formula; space group; method; E_f [eV per atom]
RbMgBi; P4/nmm; HSE06 hybrid DFT; -0.57